Simulation summary

crystal & system & functional & remark & ground-state intrinsic atomic orbital (IAO) charge on the fluorine atom [e] \\
\hline
amorphous SiO2 on amorphous InGaZnO4 & added F atom (bonded to 1 Zn at 1.92 Å and 1 In at 2.16 Å with an angle of 143°; 1.4 Å into the amorphous InGaZnO4 from the interface) at an O vacancy with added 2 F (charge 0; 1.3 Å into the amorphous InGaZnO4 from the interface) in a stack & HSE06 & one small model of the interface & -0.64 \\
nitrided SiO2 on Si(001) & added F atom (bonded to 1 Si at 1.62 Å; 1.0 Å into the Si from the interface) at a regular Si-Si bond with added F (charge -1; 1.2 Å into the Si from the interface) in a stack & HSE06 & one small model of the interface; atoms move off their sites & -0.55 \\